Calculated properties

Compound	Space group	Case	experiment	Theory	Remark	Result
alpha-Co	P6$_{3}$/mmc, no. 194	-	ordered moment 1.72 μB (for Co, 0 K, neutron diffraction)	RPBE	-	density of states within about 0.2 eV of the Fermi level 0.942 states/eV per atom; mean Fermi velocity 3.204 10⁵ m/s; spin polarisation near the Fermi level -68.56 %; largest spin moment on one atom 1.723 μB
Ta$_{2}$NbVO$_{10}$	Pm, no. 6	(001)-plane biaxial strain: -0.8%	-	PBE	-	volume 13.6 Å³ per atom
HfNb$_{5}$N$_{6}$	P-6m2, no. 187	-	-	PBEsol	-	density 9.547 g/cm³; mean distance to the nearest neighbour 2.191 Å; lattice constant a 2.976 Å; lattice constant c 16.49 Å; mean distance from the Nb site to its 6 nearest neighbours 2.193 Å
ordered W$_{0.5}$Mo$_{0.5}$N	P-3m1, no. 164	(0001)-plane biaxial strain: -1.5%, cell clamped out of plane	-	r²SCAN	-	density of states within about 0.2 eV of the Fermi level 0.420 states/eV per atom; mean Fermi velocity 7.687 10⁵ m/s
ZrO2	P42/nmc	-2.4% biaxial strain in the (001) plane, other dimensions held	ZrO2 (tetragonal, P42/nmc): smallest direct gap 5.87 eV (film, nanostructure, 5 nm layers in Al2O3 nanolaminate, Al2O3 absorption subtracted, optical transmission and reflection)	LDA	-	theoretical smallest direct gap 4.198 eV
InGaNSb	Pmm2, no. 25	-	-	PBE	-	volume 22.0 Å³ per atom
TaCr$_{3}$VN$_{5}$	Cm, no. 8	-	-	SCAN	-	volume 8.7 Å³ per atom
Ge$_{2}$SiN$_{4}$	P2$_{1}$/m, no. 11	-	-	LDA	-	shortest distance from N to its first shell of neighbours 1.722 Å; longest distance from N to its first shell of neighbours 1.845 Å
Na$_{2}$VO$_{3}$	Pnma, no. 62	-	-	r²SCAN	-	largest spin moment on one atom 1.020 μB
HfTiO4	R-3m	-	-	MACE-MPA-0 (machine-learned potential)	-	volume 10.1 Å³ per atom
TbSmFe	P2$_{1}$/c, no. 14	-	-	PBE	-	lattice constant a 4.686 Å; lattice constant b 8.515 Å; lattice constant c 7.274 Å; β of the conventional cell 90.40 °
Ag$_{3}$In$_{3}$SnSb	Pm, no. 6	(010)-plane biaxial strain: +1.2%	-	LDA	doubtful	density of states within about 0.2 eV of the Fermi level 0.348 states/eV per atom
PbGe$_{3}$Se$_{2}$Te$_{2}$	C2/m, no. 12	-	-	r²SCAN	-	theoretical smallest direct gap 0.442 eV
NbSi4C5	R3m	-	-	PBE	-	density 3.920 g/cm³; mean distance to the nearest neighbour 1.920 Å; lattice constant a 3.135 Å; lattice constant c 39.62 Å; mean distance from the Nb site to its 4 nearest neighbours 2.080 Å
ordered Sb$_{2}$S$_{1.5}$Se$_{0.5}$Te	-	two-dimensional structure, uniaxial ΔL/L$_{0}$ = -2.4% along the in-plane direction orthogonal to a shortest lattice vector	-	PBE+D3(BJ)	doubtful	ionization potential 5.10 eV
InGa$_{5}$N$_{6}$	Cm, no. 8	-	-	PBEsol	-	hole mass (harmonic mean over directions) 0.413 m_e